Relaxed structures from a DFT study of Cu on Zn's site at the threading mixed (a+c) dislocation in ZnO (P63mc)

They can include metastable forms and reference structures, such as a clean host or a free molecule. Learned potentials proposed many of the starting structures, and made any amorphous part.

The defect in the dipole's cell (CuO336Zn335, charge +1), relaxed in r2SCAN:
672
Lattice="19.4025 -19.5811 2.2742 19.1206 19.5811 -3.3933 0 0 10.4225" pbc="T T T"
O 21.899 9.308 -1.962
O 17.104 12.104 -2.007
O 23.555 12.138 -1.995
O 15.6 14.984 -1.953
O 20.348 12.112 -1.93
Zn 28.357 7.507 -1.768
O 18.889 14.922 -1.825
O 22.13 14.939 -1.824
Zn 13.818 10.27 -1.65
Zn 26.73 10.268 -1.617
O 17.627 17.728 -1.614
O 20.851 17.726 -1.612
Zn 15.41 7.344 -1.509
Zn 15.469 13.064 -1.453
Zn 26.886 4.761 -1.356
Zn 25.156 7.501 -1.424
Zn 17.024 10.206 -1.422
Zn 23.516 10.274 -1.391
Zn 25.184 13.074 -1.411
Zn 18.693 7.418 -1.308
Zn 21.949 7.467 -1.279
Zn 20.28 10.235 -1.33
Zn 18.717 13.021 -1.3
Zn 21.961 13.052 -1.287
Zn 17.25 15.822 -1.185
Zn 20.513 4.671 -1.097
Zn 23.732 4.7 -1.137
Zn 20.514 15.833 -1.131
Zn 35.714 0.889 -0.979
Zn 28.898 2.106 -1.029
Zn 32.481 1.226 -0.944
Zn 25.744 1.947 -0.891
Zn 19.251 18.62 -0.899
Zn 19.361 1.906 -0.813
Zn 22.556 1.916 -0.816
O 32.955 4.836 -0.67
Zn 21.338 -0.884 -0.471
Zn 24.524 -0.861 -0.485
Zn 27.705 -0.787 -0.499
O 8.444 1.945 -0.521
O 11.653 1.885 -0.536
Zn 34.587 3.733 -0.432
O 7.208 4.71 -0.288
Zn 13.011 0.558 -0.22
O 31.688 -4.423 -0.094
Zn 26.631 -3.646 -0.144
O 10.545 4.623 -0.125
O 9.024 7.48 -0.075
Zn 29.971 -3.39 0.044
Zn 3.63 0.924 0.022
Zn 6.836 0.939 0.005
Zn 10.023 0.882 -0.007
O 29.84 4.827 0.026
Zn 17.046 -3.743 0.148
O 10.695 10.318 0.08
Zn 28.416 -6.397 0.184
Zn 5.571 3.737 0.241
O 12.302 7.379 0.177
O 28.249 7.563 0.199
Zn 8.823 3.715 0.305
O 13.87 10.288 0.346
Zn 31.586 4.22 0.426
O 13.956 4.399 0.356
Zn 7.355 6.541 0.439
O 26.656 10.315 0.352
Zn 31.624 -6.347 0.487
Zn 12.121 3.569 0.515
O 15.471 7.352 0.49
O 25.115 7.499 0.544
O 15.513 13.101 0.537
O 12.349 -4.726 0.634
O 26.852 4.723 0.611
Zn 10.588 6.462 0.61
Zn 29.924 6.697 0.627
O 17.056 10.225 0.566
O 23.48 10.296 0.582
O 25.119 13.13 0.563
Zn 15.592 -6.576 0.686
O 33.806 -1.75 0.656
O 18.719 7.404 0.678
O 21.947 7.453 0.698
O 20.279 10.249 0.65
O 18.722 13.059 0.683
O 21.931 13.093 0.69
O 10.746 -7.483 0.798
O 17.253 4.546 0.78
O 23.745 4.655 0.837
Zn 12.232 9.266 0.809
Zn 28.329 9.418 0.816
O 17.276 15.888 0.805
Zn 33.329 -3.668 0.871
O 30.668 -1.536 0.86
O 29.033 1.99 0.949
O 20.536 4.624 0.887
Zn 13.823 6.317 0.943
O 20.492 15.892 0.851
Zn 14.055 -3.933 1.037
O 35.698 0.981 1.005
Zn 13.823 12.167 0.979
O 32.435 1.162 1.051
O 25.832 1.866 1.094
Zn 26.768 6.62 1.09
Zn 15.407 9.25 1.08
Zn 25.12 9.37 1.128
O 19.212 18.691 1.081
O 7.592 -7.456 1.181
Zn 12.429 -6.586 1.218
O 9.298 -4.679 1.204
O 16.179 1.718 1.186
O 19.394 1.831 1.173
O 22.611 1.853 1.169
Zn 28.488 3.872 1.162
Zn 17.081 12.093 1.213
Zn 23.564 12.145 1.244
Zn 17.078 6.466 1.258
Zn 23.576 6.552 1.326
Zn 18.661 9.295 1.253
Zn 21.909 9.335 1.273
Zn 20.339 12.109 1.3
Zn 15.602 14.932 1.259
Zn 10.821 -9.331 1.4
Zn 35.454 -0.949 1.399
Zn 15.582 3.621 1.358
Zn 20.346 6.527 1.379
Zn 18.883 14.89 1.399
Zn 22.12 14.919 1.409
O 6.197 -4.623 1.463
O 11.333 -1.943 1.511
O 21.389 -0.954 1.513
O 24.631 -0.932 1.499
O 27.92 -0.877 1.523
Zn 32.344 -0.79 1.545
Zn 25.364 3.757 1.484
O 34.48 3.798 1.525
O 8.16 -1.813 1.649
O 14.938 -1.369 1.555
O 18.149 -1.019 1.564
Zn 18.902 3.725 1.56
Zn 22.161 3.743 1.59
Zn 17.617 17.669 1.609
Zn 20.834 17.688 1.616
Zn 9.253 -6.563 1.698
O 4.949 -1.821 1.743
O 12.971 0.59 1.735
Zn 10.95 -3.832 1.758
O 23.396 -3.73 1.804
Zn 27.501 1.062 1.803
Zn 34.135 1.88 1.798
O 20.165 -3.75 1.871
O 26.68 -3.706 1.857
Zn 17.834 0.906 1.931
Zn 21.013 0.951 1.909
Zn 24.236 0.974 1.881
Zn 30.767 1.848 1.855
O 20.114 -14.891 2.035
O 23.338 -14.877 1.957
O 21.926 -6.532 2.045
O 25.176 -6.503 2.036
O 3.647 0.969 2.004
O 6.862 0.993 1.984
O 10.042 0.959 1.966
O 21.894 -12.108 2.116
O 25.142 -12.086 2.088
O 23.578 -9.308 2.111
O 16.987 -3.876 2.11
Zn 7.822 -3.703 2.08
Zn 14.856 0.635 2.105
O 20.348 -9.336 2.214
O 26.84 -9.283 2.159
O 18.715 -6.58 2.231
O 28.448 -6.453 2.179
Zn 4.625 -3.71 2.223
Cu 29.446 -1.891 2.211
Zn 23.014 -1.831 2.229
Zn 26.252 -1.802 2.217
O 31.379 3.748 2.246
O 5.592 3.786 2.226
Zn 19.819 -18.691 2.339
O 16.955 -14.844 2.251
O 18.686 -12.095 2.289
O 30.049 -3.662 2.293
Zn 19.796 -1.85 2.28
Zn 13.057 -1.456 2.334
Zn 9.825 -0.968 2.337
O 8.865 3.785 2.295
Zn 16.601 -1.966 2.37
Zn 6.578 -0.913 2.421
O 7.376 6.582 2.422
Zn 21.751 -15.876 2.543
O 17.133 -9.315 2.485
O 31.695 -6.353 2.497
Zn 21.798 -4.63 2.538
Zn 25.026 -4.595 2.528
Zn 3.348 -0.93 2.47
O 12.203 3.676 2.519
O 15.512 -12.047 2.623
Zn 33.101 4.656 2.622
O 10.63 6.504 2.597
O 29.857 6.561 2.592
Zn 18.569 -15.908 2.668
Zn 23.53 -13.052 2.68
Zn 25.206 -10.226 2.743
Zn 23.56 -7.425 2.69
Zn 26.795 -7.396 2.739
O 15.504 -6.537 2.65
Zn 18.653 -4.681 2.711
Zn 28.285 -4.556 2.675
Zn 11.728 1.739 2.683
Zn 2.045 1.854 2.728
Zn 5.263 1.887 2.698
Zn 8.481 1.876 2.71
Zn 20.322 -13.077 2.776
Zn 21.99 -10.258 2.778
Zn 20.369 -7.463 2.8
O 12.272 9.277 2.805
O 28.263 9.342 2.782
Zn 28.436 -10.231 2.853
O 13.93 -9.295 2.907
O 13.858 -3.661 2.89
O 33.447 -3.591 2.886
Zn 7.223 4.676 2.936
O 13.876 6.32 2.947
Zn 17.156 -13.05 3.029
Zn 18.79 -10.256 2.966
Zn 30.04 -7.37 2.952
O 13.871 12.172 2.979
O 12.32 -12.033 3.12
Zn 17.184 -7.452 3.092
Zn 31.703 -4.474 3.13
O 28.379 3.716 3.133
Zn 10.525 4.577 3.086
O 26.705 6.532 3.059
Zn 8.997 7.466 3.143
O 15.447 9.236 3.076
O 25.084 9.326 3.097
O 12.341 -6.497 3.187
Zn 15.519 -4.646 3.196
O 17.113 6.428 3.248
O 18.679 9.277 3.237
O 21.9 9.307 3.249
O 17.108 12.101 3.204
O 23.556 12.137 3.217
Zn 15.614 -10.214 3.317
Zn 30.034 4.761 3.305
O 23.54 6.494 3.3
Zn 10.65 10.311 3.291
O 20.35 12.111 3.281
O 15.615 14.983 3.26
O 10.735 -9.267 3.368
O 35.42 -0.864 3.379
O 15.645 3.545 3.365
O 20.344 6.481 3.359
Zn 12.236 7.364 3.386
O 18.896 14.921 3.387
O 22.133 14.938 3.388
Zn 14.028 -12.918 3.486
O 32.314 -0.689 3.493
O 25.291 3.676 3.456
Zn 13.838 4.395 3.535
Zn 28.356 7.517 3.45
Zn 14.016 -7.449 3.554
O 18.909 3.658 3.55
O 22.127 3.671 3.57
Zn 13.822 10.262 3.566
Zn 26.729 10.271 3.596
O 17.633 17.729 3.595
O 20.854 17.726 3.599
O 9.166 -6.491 3.666
O 10.811 -3.697 3.722
O 30.577 1.321 3.727
Zn 15.411 7.342 3.704
Zn 12.416 -10.184 3.771
O 27.334 0.959 3.772
O 34.15 2.037 3.777
Zn 25.155 7.5 3.787
Zn 17.026 10.205 3.79
Zn 23.516 10.273 3.82
Zn 15.475 13.061 3.758
Zn 25.183 13.075 3.801
Zn 12.52 -4.66 3.884
Zn 33.793 -1.875 3.869
O 17.787 0.833 3.908
O 20.954 0.87 3.888
O 24.139 0.878 3.86
Zn 26.889 4.756 3.851
Zn 18.693 7.418 3.904
Zn 21.949 7.467 3.933
Zn 20.281 10.234 3.882
Zn 18.72 13.02 3.911
Zn 21.962 13.051 3.924
Zn 10.845 -7.43 4.044
Zn 17.21 4.6 3.989
Zn 17.262 15.824 4.031
O 7.733 -3.623 4.053
O 29.147 -1.882 4.055
O 14.774 0.582 4.066
Zn 20.512 4.67 4.114
Zn 23.73 4.699 4.074
Zn 20.519 15.833 4.081
O 4.568 -3.645 4.2
O 22.922 -1.917 4.206
O 26.086 -1.918 4.183
Zn 35.715 0.894 4.229
Zn 28.87 2.115 4.205
O 19.82 -18.635 4.321
O 16.596 -2.097 4.348
O 19.727 -1.931 4.259
O 12.968 -1.321 4.298
O 9.733 -0.875 4.324
Zn 32.51 1.174 4.268
Zn 25.721 1.952 4.328
Zn 19.257 18.622 4.312
Zn 7.63 -7.434 4.427
O 6.504 -0.837 4.402
Zn 30.547 -0.582 4.381
Zn 16.154 1.854 4.395
Zn 19.356 1.905 4.397
Zn 22.548 1.912 4.395
O 21.751 -15.83 4.523
Zn 9.33 -4.704 4.452
O 21.731 -4.684 4.515
O 24.987 -4.653 4.513
O 3.293 -0.864 4.45
O 18.537 -15.85 4.644
O 32.895 4.757 4.559
O 23.527 -13.018 4.659
O 25.205 -10.212 4.725
O 23.53 -7.442 4.668
O 26.8 -7.41 4.727
O 18.552 -4.75 4.68
Zn 6.193 -4.639 4.703
O 28.278 -4.607 4.673
Zn 21.328 -0.886 4.738
Zn 24.506 -0.874 4.726
Zn 27.598 -0.777 4.653
O 1.997 1.914 4.707
O 5.219 1.945 4.679
O 8.444 1.945 4.69
O 11.651 1.886 4.676
O 20.29 -13.044 4.751
O 21.959 -10.246 4.753
O 28.465 -10.211 4.841
O 20.302 -7.485 4.771
Zn 11.25 -2.065 4.752
Zn 14.899 -1.294 4.781
Zn 18.114 -0.911 4.785
Zn 34.567 3.697 4.787
O 18.725 -10.259 4.936
Zn 8.122 -1.864 4.879
O 7.207 4.709 4.923
O 17.08 -13.034 4.998
O 30.081 -7.359 4.954
Zn 23.348 -3.679 5.031
Zn 4.923 -1.856 4.973
Zn 13.009 0.558 4.99
Zn 18.235 -17.751 5.087
O 17.082 -7.502 5.059
O 31.74 -4.449 5.135
Zn 20.152 -3.677 5.104
Zn 26.582 -3.639 5.098
O 10.544 4.624 5.087
O 9.022 7.479 5.136
Zn 23.375 -14.913 5.189
O 15.356 -4.76 5.152
Zn 3.63 0.925 5.233
Zn 6.836 0.94 5.216
Zn 10.022 0.882 5.204
Zn 20.173 -14.936 5.273
Zn 25.145 -12.097 5.318
O 15.514 -10.267 5.283
Zn 23.578 -9.294 5.344
Zn 21.921 -6.491 5.28
Zn 25.141 -6.477 5.26
Zn 29.899 -3.718 5.284
O 29.878 4.775 5.262
O 10.692 10.317 5.287
O 13.892 -13.05 5.445
Zn 21.925 -12.119 5.353
Zn 26.812 -9.281 5.388
Zn 28.374 -6.455 5.426
Zn 17.042 -3.741 5.361
O 12.301 7.381 5.388
O 28.268 7.542 5.415
Zn 17.036 -14.928 5.491
Zn 18.743 -12.124 5.532
Zn 20.377 -9.321 5.455
O 13.904 -7.507 5.518
Zn 18.744 -6.533 5.476
Zn 5.57 3.737 5.452
Zn 8.823 3.715 5.516
O 13.955 4.4 5.567
O 13.868 10.292 5.56
O 26.663 10.307 5.564
O 12.324 -10.254 5.735
Zn 17.191 -9.336 5.733
Zn 31.64 -6.385 5.724
Zn 12.12 3.569 5.727
Zn 31.577 4.002 5.683
Zn 7.354 6.541 5.65
O 15.47 7.354 5.702
O 15.507 13.102 5.746
O 12.355 -4.717 5.847
O 26.854 4.718 5.817
Zn 10.588 6.463 5.821
Zn 29.941 6.653 5.842
O 25.118 7.497 5.755
O 17.055 10.227 5.778
O 23.482 10.295 5.794
O 25.122 13.127 5.775
Zn 15.585 -12.12 5.881
Zn 15.588 -6.569 5.895
O 33.811 -1.741 5.863
O 18.718 7.405 5.89
O 21.946 7.455 5.909
O 20.278 10.25 5.862
O 18.72 13.06 5.894
O 21.931 13.093 5.902
O 10.748 -7.48 6.009
O 17.25 4.546 5.991
O 23.74 4.658 6.048
Zn 12.229 9.269 6.021
Zn 28.334 9.402 6.026
O 17.263 15.886 6.019
Zn 33.364 -3.668 6.112
O 20.532 4.626 6.098
O 20.488 15.891 6.064
Zn 14.014 -9.342 6.154
O 35.714 0.998 6.217
O 32.533 1.306 6.23
O 28.958 1.979 6.165
Zn 13.822 6.318 6.154
Zn 13.813 12.175 6.197
Zn 14.057 -3.909 6.253
O 30.574 -0.626 6.309
O 25.784 1.875 6.307
Zn 26.772 6.615 6.297
Zn 15.405 9.253 6.292
Zn 25.122 9.368 6.339
O 19.215 18.69 6.292
Zn 12.429 -12.089 6.362
O 7.591 -7.454 6.393
Zn 12.43 -6.579 6.428
O 9.299 -4.678 6.415
O 16.173 1.716 6.397
O 19.383 1.831 6.384
O 22.587 1.855 6.377
Zn 28.482 3.859 6.391
Zn 17.077 12.095 6.424
Zn 17.076 6.467 6.47
Zn 23.577 6.555 6.538
Zn 18.66 9.296 6.464
Zn 21.909 9.336 6.484
Zn 20.338 12.11 6.512
Zn 23.565 12.144 6.455
Zn 15.578 14.933 6.471
Zn 10.823 -9.327 6.613
O 27.657 -0.883 6.597
Zn 35.473 -0.932 6.608
Zn 15.58 3.621 6.571
Zn 20.345 6.528 6.59
Zn 18.876 14.891 6.61
Zn 22.118 14.918 6.62
O 6.197 -4.623 6.675
O 11.329 -1.941 6.722
O 21.357 -0.957 6.723
O 24.558 -0.941 6.707
Zn 32.449 -0.691 6.744
Zn 25.359 3.765 6.7
O 34.503 3.841 6.744
O 14.927 -1.382 6.762
O 18.133 -1.023 6.775
Zn 18.898 3.725 6.772
Zn 22.157 3.745 6.801
Zn 17.623 17.666 6.823
Zn 20.835 17.687 6.828
Zn 9.254 -6.562 6.909
O 8.159 -1.812 6.86
O 12.97 0.589 6.946
Zn 10.95 -3.831 6.969
O 23.38 -3.741 7.018
O 4.95 -1.821 6.954
Zn 27.433 1.031 7.018
Zn 30.681 1.491 6.976
O 18.188 -17.676 7.065
O 20.155 -3.756 7.083
O 26.656 -3.709 7.093
Zn 17.826 0.903 7.143
Zn 20.997 0.949 7.123
Zn 24.204 0.967 7.093
Zn 34.183 1.932 7.052
O 20.106 -14.894 7.247
O 23.335 -14.878 7.168
O 25.165 -6.517 7.242
O 3.651 0.969 7.215
O 6.863 0.993 7.196
O 10.042 0.96 7.177
O 21.888 -12.112 7.327
O 25.139 -12.088 7.301
O 23.573 -9.315 7.323
O 21.917 -6.541 7.257
O 16.98 -3.881 7.323
Zn 7.823 -3.703 7.292
O 29.983 -3.67 7.257
Zn 29.312 -1.754 7.251
Zn 14.854 0.631 7.316
O 20.34 -9.344 7.426
O 26.836 -9.284 7.375
O 18.706 -6.589 7.443
O 28.429 -6.446 7.412
Zn 4.626 -3.709 7.434
Zn 22.968 -1.845 7.445
O 5.594 3.787 7.437
Zn 19.82 -18.69 7.549
O 16.927 -14.862 7.458
O 18.672 -12.107 7.5
Zn 19.774 -1.857 7.494
Zn 26.164 -1.814 7.475
Zn 13.048 -1.449 7.548
Zn 9.823 -0.967 7.55
O 31.384 3.664 7.526
O 8.865 3.786 7.506
Zn 16.589 -1.972 7.586
Zn 6.578 -0.912 7.632
O 7.377 6.584 7.633
O 17.12 -9.332 7.699
O 31.685 -6.352 7.718
Zn 25.01 -4.614 7.736
Zn 3.349 -0.929 7.681
O 12.203 3.676 7.731
Zn 21.746 -15.876 7.753
O 15.482 -12.081 7.843
Zn 21.786 -4.641 7.751
Zn 33.062 4.66 7.808
O 10.629 6.505 7.809
O 29.858 6.546 7.807
Zn 18.557 -15.908 7.877
Zn 23.527 -13.053 7.892
Zn 23.551 -7.434 7.903
O 15.499 -6.547 7.86
Zn 18.645 -4.69 7.923
Zn 28.31 -4.522 7.916
Zn 11.727 1.74 7.895
Zn 2.051 1.857 7.94
Zn 5.265 1.888 7.91
Zn 8.481 1.877 7.921
Zn 20.315 -13.079 7.987
Zn 21.984 -10.263 7.989
Zn 25.202 -10.229 7.957
Zn 20.361 -7.472 8.011
Zn 26.785 -7.396 7.963
O 12.271 9.277 8.017
O 28.263 9.336 7.992
Zn 28.435 -10.231 8.064
O 13.924 -9.306 8.119
O 13.858 -3.667 8.111
O 33.407 -3.594 8.109
Zn 7.224 4.678 8.148
Zn 17.141 -13.067 8.239
Zn 18.782 -10.266 8.176
Zn 30.029 -7.369 8.163
O 13.877 6.32 8.158
O 13.86 12.183 8.196
O 12.314 -12.048 8.326
Zn 17.176 -7.467 8.302
Zn 31.604 -4.439 8.29
Zn 10.525 4.578 8.297
O 26.702 6.531 8.267
O 15.444 9.24 8.287
O 25.083 9.327 8.308
O 12.339 -6.503 8.397
Zn 15.513 -4.658 8.408
O 28.362 3.707 8.359
Zn 8.998 7.47 8.354
O 18.678 9.278 8.448
Zn 15.6 -10.242 8.527
Zn 30.039 4.722 8.479
O 17.112 6.429 8.459
O 23.54 6.495 8.512
Zn 10.651 10.315 8.505
O 10.738 -9.275 8.58
O 35.436 -0.864 8.585
O 15.646 3.544 8.578
O 20.343 6.483 8.57
Zn 12.237 7.365 8.596
Zn 13.993 -12.989 8.69
O 32.399 -0.644 8.703
O 25.292 3.675 8.674
Zn 13.839 4.395 8.747
Zn 14.012 -7.459 8.765
O 18.91 3.658 8.762
O 22.128 3.672 8.782
O 9.167 -6.493 8.878
O 10.809 -3.697 8.933
O 30.569 1.253 8.941
Zn 12.414 -10.204 8.983
O 27.356 0.939 9.009
O 34.149 2.057 9.036
Zn 12.515 -4.667 9.094
Zn 33.813 -1.881 9.09
O 17.793 0.833 9.12
O 20.962 0.872 9.103
O 24.15 0.886 9.077
O 29.151 -1.845 9.181
Zn 17.21 4.601 9.2
Zn 10.844 -7.437 9.255
O 7.733 -3.624 9.264
O 14.777 0.579 9.276
O 4.568 -3.647 9.412
O 22.941 -1.91 9.427
O 19.829 -18.634 9.532
O 19.737 -1.928 9.473
O 26.14 -1.877 9.463
O 12.968 -1.321 9.512
O 9.734 -0.876 9.537
Zn 30.605 -0.648 9.5
Zn 7.633 -7.439 9.638
O 16.6 -2.096 9.563
O 6.505 -0.838 9.613
Zn 16.157 1.851 9.607
O 21.756 -15.828 9.734
Zn 9.33 -4.706 9.663
O 21.745 -4.679 9.728
O 25.014 -4.641 9.723
O 3.294 -0.865 9.662
O 18.547 -15.841 9.853
O 23.532 -13.013 9.87
O 25.215 -10.201 9.938
O 23.542 -7.433 9.882
O 18.559 -4.747 9.891
Zn 6.193 -4.641 9.914
O 28.39 -4.525 9.926
O 1.997 1.914 9.919
O 5.219 1.944 9.89
O 20.296 -13.038 9.962
O 21.966 -10.24 9.964
O 20.309 -7.479 9.982
O 26.824 -7.38 9.951
Zn 11.25 -2.067 9.964
Zn 14.899 -1.298 9.998
Zn 18.12 -0.911 9.998
O 18.733 -10.251 10.146
O 28.467 -10.208 10.053
Zn 8.123 -1.865 10.091
O 17.091 -13.016 10.205
O 30.088 -7.366 10.161
Zn 23.366 -3.678 10.241
Zn 4.924 -1.858 10.185
Zn 18.251 -17.742 10.299
O 17.088 -7.501 10.269
Zn 20.16 -3.676 10.314
Zn 23.379 -14.908 10.4
O 15.364 -4.767 10.364
Zn 20.181 -14.93 10.484
Zn 25.15 -12.088 10.529
O 15.517 -10.261 10.492
Zn 21.928 -6.487 10.492
Zn 25.152 -6.467 10.476
Zn 21.931 -12.114 10.565
Zn 23.585 -9.287 10.556
Zn 26.824 -9.26 10.595
Zn 17.056 -14.904 10.707
O 13.892 -13.039 10.652
Zn 18.753 -12.114 10.744
Zn 20.383 -9.316 10.667
O 13.906 -7.508 10.73
Zn 18.749 -6.531 10.687
O 12.324 -10.257 10.949
Zn 17.194 -9.335 10.941
Zn 15.583 -12.119 11.08
Zn 14.014 -9.345 11.363
Zn 12.424 -12.095 11.574
O 18.186 -17.674 12.278
